Calculated properties

[r2SCAN+rVV10] tetragonal Ni3P (110) on a PbFCl-type LaSF (001) substrate: shortest film–substrate distance = 2.16 angstrom, interface dipole potential = 0.20 eV
[r2SCAN+rVV10 with HSE06 band edges] In2Se3-tet/ZnPS3 bilayer: CBO (In2Se3-tet − ZnPS3) = -0.652 eV